Calculated properties

With r2SCAN+U, we obtain for RbBaCrF6 (Imma, #74) a ΔEf of -3.4 eV atom⁻¹.